Simulation summary

Crystal & Space group & Theory & Result \\
\hline
CaNi2Ge2 & I4/mmm & r²SCAN+rVV10 & exothermicity of the N₂ uptake reaction 1.65 eV per molecule \\
trigonal Bi₂Zn₂Ca & P3̄m1, no. 164 & r²SCAN+rVV10 & exothermicity of the N₂ uptake reaction 0.93 eV per molecule \\
tetragonal Mn₂BaGe₂ & I4/mmm, no. 139 & r2SCAN & exothermicity of the N₂ uptake reaction 2.07 eV per molecule; gravimetric N₂ uptake in the first step 4.8 % \\
orthorhombic PbNdSb₂ & Pmmn, no. 59 & r²SCAN+rVV10 & exothermicity of the N₂ uptake reaction 0.90 eV per molecule \\
hexagonal Ga₂Gd & P6/mmm, no. 191 & r2SCAN & exothermicity of the N₂ uptake reaction 2.93 eV per molecule; gravimetric N₂ uptake in the first step 1.6 % \\